According to r2SCAN+rVV10, trigonal KTlC4 (P-3m1) has a photon-energy span of the hyperbolic band of 0.50 eV, a C* (CIE L*C*h) of 13, a L* of 69, an a* of -13, a CIELAB b* of -1 and a lowest of the three principal plasma energies of 0.39 eV.

At the r2SCAN meta-GGA level, hexagonal Mg2B3C (P-6m2) shows a photon-energy span of the hyperbolic band of 0.18 eV, a C* (CIE L*C*h) of 27, a L* of 70, an a* of 10, a CIELAB b* of 25 and a lowest of the three principal plasma energies of 4.35 eV.

According to r2SCAN+rVV10, Cs2BiSe6 (R-3) has a photon-energy span of the hyperbolic band of 0.00 eV, a C* (CIE L*C*h) of 8, a L* of 56, an a* of -7, a CIELAB b* of 4 and a lowest of the three principal plasma energies of 1.96 eV.

According to r2SCAN meta-GGA, tetragonal HfNi2Si2 (I4/mmm) has a photon-energy span of the hyperbolic band of 0.00 eV, a C* (CIE L*C*h) of 4, a L* of 72, an a* of -1, a CIELAB b* of 4 and a lowest of the three principal plasma energies of 4.78 eV.

According to r2SCAN+rVV10, orthorhombic SrAuZn (Pnma) has a photon-energy span of the hyperbolic band of 0.00 eV, a C* (CIE L*C*h) of 6, a L* of 79, an a* of 0.00, a CIELAB b* of -6 and a lowest of the three principal plasma energies of 3.71 eV.

According to r2SCAN meta-GGA, cubic Mg2RuZn (Fm-3m) has a photon-energy span of the hyperbolic band of 0.00 eV, a C* (CIE L*C*h) of 4, a L* of 77, an a* of 2, a CIELAB b* of 4 and a lowest of the three principal plasma energies of 5.42 eV.

According to r2SCAN+rVV10, Ti2PbC (P63/mmc) has a photon-energy span of the hyperbolic band of 0.00 eV, a C* (CIE L*C*h) of 4, a L* of 75, an a* of 2, a CIELAB b* of 3 and a lowest of the three principal plasma energies of 2.74 eV.

At the r2SCAN meta-GGA level, rhombohedral Li2Ag2Sn (R-3m) shows a photon-energy span of the hyperbolic band of 0.00 eV, a C* (CIE L*C*h) of 24, a L* of 85, an a* of -9, a CIELAB b* of 23 and a lowest of the three principal plasma energies of 4.93 eV.

According to r2SCAN+rVV10, GeSb (P-3m1) has a photon-energy span of the hyperbolic band of 0.00 eV, a C* (CIE L*C*h) of 0.00, a L* of 96, an a* of 0.00, a CIELAB b* of 0.00 and a lowest of the three principal plasma energies of 7.83 eV.

According to r2SCAN meta-GGA, rhombohedral ZnAl (R-3m) has a photon-energy span of the hyperbolic band of 0.00 eV, a C* (CIE L*C*h) of 1, a L* of 94, an a* of 0.00, a CIELAB b* of -1 and a lowest of the three principal plasma energies of 10.12 eV.

At the r2SCAN meta-GGA level, rhombohedral Li3Sn (R-3m) shows a photon-energy span of the hyperbolic band of 0.17 eV, a C* (CIE L*C*h) of 14, a L* of 64, an a* of 11, a CIELAB b* of -8 and a lowest of the three principal plasma energies of 1.69 eV.

According to r2SCAN meta-GGA, tetragonal ordered K0.5Li1.5Au (P4/nmm) has a photon-energy span of the hyperbolic band of 0.00 eV, a C* (CIE L*C*h) of 6, a L* of 87, an a* of 1, a CIELAB b* of 5 and a lowest of the three principal plasma energies of 4.43 eV.

At the r2SCAN+rVV10 level, orthorhombic ScCuSi (Pnma) shows a photon-energy span of the hyperbolic band of 0.00 eV, a C* (CIE L*C*h) of 5, a L* of 76, an a* of -1, a CIELAB b* of 5 and a lowest of the three principal plasma energies of 1.57 eV.

According to r2SCAN meta-GGA, C15 SrPd2 has a photon-energy span of the hyperbolic band of 0.00 eV, a C* (CIE L*C*h) of 13, a L* of 81, an a* of -5, a CIELAB b* of 12 and a lowest of the three principal plasma energies of 2.88 eV.

At the r2SCAN meta-GGA level, tetragonal BaCu2Sb2 (P4/nmm) shows a photon-energy span of the hyperbolic band of 0.23 eV, a C* (CIE L*C*h) of 10, a L* of 69, an a* of -3, a CIELAB b* of -9 and a lowest of the three principal plasma energies of 2.37 eV.

According to r2SCAN meta-GGA, 3R-Nb2CS2 has a photon-energy span of the hyperbolic band of 0.82 eV, a C* (CIE L*C*h) of 6, a L* of 65, an a* of -3, a CIELAB b* of -6 and a lowest of the three principal plasma energies of 1.84 eV.

According to r2SCAN+rVV10, tetragonal YOTeBr (P4/nmm) has a photon-energy span of the hyperbolic band of 0.98 eV, a C* (CIE L*C*h) of 9, a L* of 58, an a* of -9, a CIELAB b* of 0.00 and a lowest of the three principal plasma energies of 0.01 eV.

At the r2SCAN+rVV10 level, Ti2CdC MAX phase shows a photon-energy span of the hyperbolic band of 0.00 eV, a C* (CIE L*C*h) of 7, a L* of 71, an a* of 6, a CIELAB b* of -3 and a lowest of the three principal plasma energies of 1.98 eV.

According to r2SCAN meta-GGA, MoNiSi (Cmcm) has a photon-energy span of the hyperbolic band of 0.00 eV, a C* (CIE L*C*h) of 4, a L* of 80, an a* of 2, a CIELAB b* of 4 and a lowest of the three principal plasma energies of 2.83 eV.

According to r2SCAN meta-GGA, monoclinic Zr2Se3 (C2/c) has a photon-energy span of the hyperbolic band of 0.33 eV, a C* (CIE L*C*h) of 6, a L* of 54, an a* of 3, a CIELAB b* of -6 and a lowest of the three principal plasma energies of 2.41 eV.

At the r2SCAN+rVV10 level, monoclinic KNa2Li2Bi4 (Cm) shows a photon-energy span of the hyperbolic band of 0.59 eV, a C* (CIE L*C*h) of 4, a L* of 68, an a* of 3, a CIELAB b* of 3 and a lowest of the three principal plasma energies of 1.00 eV.

According to r2SCAN+rVV10, Au4Sn5 (Imm2) has a photon-energy span of the hyperbolic band of 0.00 eV, a C* (CIE L*C*h) of 4, a L* of 90, an a* of -1, a CIELAB b* of 3 and a lowest of the three principal plasma energies of 5.56 eV.

At the r2SCAN meta-GGA level, orthorhombic LiBeB (Pnma) shows a photon-energy span of the hyperbolic band of 0.00 eV, a C* (CIE L*C*h) of 5, a L* of 78, an a* of -2, a CIELAB b* of 5 and a lowest of the three principal plasma energies of 3.74 eV.

At the r2SCAN meta-GGA level, tetragonal PtInAl (P4/mmm) shows a photon-energy span of the hyperbolic band of 0.00 eV, a C* (CIE L*C*h) of 33, a L* of 88, an a* of -1, a CIELAB b* of 33 and a lowest of the three principal plasma energies of 6.43 eV.

At the r2SCAN meta-GGA level, cubic NiZn3 (Fm-3m) shows a photon-energy span of the hyperbolic band of 0.00 eV, a C* (CIE L*C*h) of 17, a L* of 68, an a* of 4, a CIELAB b* of -16 and a lowest of the three principal plasma energies of 8.09 eV.

At the r2SCAN meta-GGA level, hexagonal ScAuSi (P-6m2) shows a photon-energy span of the hyperbolic band of 0.00 eV, a C* (CIE L*C*h) of 1, a L* of 77, an a* of 1, a CIELAB b* of 0.00 and a solar absorptance α_s (flat surface) of 47 %.

At the r2SCAN meta-GGA level, trigonal Zr2CCl2 (P-3m1) shows a photon-energy span of the hyperbolic band of 1.12 eV, a C* (CIE L*C*h) of 21, a L* of 64, an a* of 13, a CIELAB b* of 17 and a lowest of the three principal plasma energies of 0.28 eV.

At the r2SCAN meta-GGA level, BaCdPb3 (I4mm) shows a photon-energy span of the hyperbolic band of 0.45 eV, a C* (CIE L*C*h) of 2, a L* of 81, an a* of -1, a CIELAB b* of -1 and a lowest of the three principal plasma energies of 1.73 eV.

According to r2SCAN meta-GGA, tetragonal NiZn has a photon-energy span of the hyperbolic band of 0.00 eV, a C* (CIE L*C*h) of 13, a L* of 80, an a* of 0.00, a CIELAB b* of 13 and a lowest of the three principal plasma energies of 5.51 eV.

At the r2SCAN meta-GGA level, monoclinic TiNbS6 (Pm) shows a photon-energy span of the hyperbolic band of 0.76 eV, a C* (CIE L*C*h) of 8, a L* of 59, an a* of 0.00, a CIELAB b* of -8 and a lowest of the three principal plasma energies of 0.59 eV.

According to r2SCAN meta-GGA, tetragonal LuCoGa5 (P4/mmm) has a photon-energy span of the hyperbolic band of 0.00 eV, a C* (CIE L*C*h) of 8, a L* of 78, an a* of 1, a CIELAB b* of -8 and a lowest of the three principal plasma energies of 3.76 eV.

According to r2SCAN+rVV10, tetragonal ordered Na0.5Li0.5In (P4/mmm) has a photon-energy span of the hyperbolic band of 0.25 eV, a C* (CIE L*C*h) of 12, a L* of 88, an a* of 11, a CIELAB b* of 2 and a lowest of the three principal plasma energies of 6.36 eV.